DFT results

r2SCAN+U gives CoO2 (I-42d) a volumetric mass density of 2.63 g/cc.
r2SCAN gives orthorhombic NaLaTcO₄ (Aem2) a volumetric mass density of 5.77 g/cc, an energy relative to the most stable decomposition products of 31 meV/atom and an atomization energy per atom of 5.70 eV per atom.
r2SCAN+rVV10 predicts that Hg2WO4 (P2/c) has a volumetric mass density of 8.24 g/cc, an energy relative to the most stable decomposition products of 86 meV/atom and an atomization energy per atom of 4.47 eV per atom.
r2SCAN predicts that hexagonal Ir₃PbBi₂ (P6/mmm) has a volumetric mass density of 15.03 g/cc, an energy relative to the most stable decomposition products of 402 meV/atom, an atomization energy per atom of 4.42 eV per atom and a N(EF) of 0.64 per eV per atom.
r2SCAN+U predicts that orthorhombic chromium dioxide (CrO₂) (Pbcn) has a volumetric mass density of 4.96 g/cc and a N(EF) of 0.211 per eV per atom. Experimentally, CrO2 (tetragonal, P42/mnm) has a density of 4.89 g/cm³ (298 K).
PBE predicts that hexagonal LiCrS₂ (P6₃mc) has a volumetric mass density of 3.27 g/cc, an energy relative to the most stable decomposition products of 9 meV/atom and an atomization energy per atom of 3.98 eV per atom. When LiCrS2 (ordered NiAs type, P-3m1) is measured, the density is 3.26 g/cm³ (X-ray density, X-ray diffraction).
PBE gives rhombohedral Li₂MnTeO₆ (R3) a volumetric mass density of 4.99 g/cc and an atomization energy per atom of 4.34 eV per atom.
r2SCAN predicts that cubic Na₂LiIrH₆ (Fm3̄m) has a volumetric mass density of 4.43 g/cc and an atomization energy per atom of 2.97 eV per atom.